an O vacancy whose neighbors include 2 N in place of 2 O, near the interface of a-Al2O3 on a-InGaZnO4 (1.5 angstroms inside the InGaZnO4 (amorphous) from interface 1) was studied in hybrid DFT (HSE06) (remark: one site in one model; the glass itself may hold the carrier; this method missed its lab check), where its (+2/0) charge transition level above the VBM of amorphous InGaZnO4 equals 2.26 eV.
gaseous SnCl3(OH2) (name: aquatrichlorotin) was studied in ωB97M-V//ωB97X-D3(BJ) (remark: not checked against measurements), where its AEA (anion consists of loosely bound fragments) equals 4.12 eV.
An O atom (bonded to 1 In and 3 Zn; 2.73 Å from the defect) at an O vacancy holding two H (charge 0; as two H on metals; the missing O was bonded to 1 In and 3 Zn; nearest metals Zn at 2.0 Å, Zn at 2.1 Å, In at 2.4 Å, Zn at 2.6 Å and Zn at 2.6 Å) in amorphous In-Zn oxide (In:Zn = 1:5) was studied in HSE06 on r²SCAN geometries (remark: such values missed their lab check; a learned potential made the glass), where its NQCC C_Q for ¹⁷O equals 2.35 MHz.
MoOCl4 adsorbed on a full inhibitor layer of aniline (bound by aniline → C6H6N* + ½ H2; 4.5 per nm²), less one molecule per cell, on clean TiN(100) (cell footprint 1.78 nm², gas pressure set to 10 Pa) was studied in transition-state theory on optB88-vdW//r²SCAN+rVV10 (remark: not checked against measurements; with estimated vibrations), where its log10 of the fractional coverage of physisorbed or chemisorbed intact molecules in equilibrium with the gas at 400 °C, not counting reactions equals 0.0.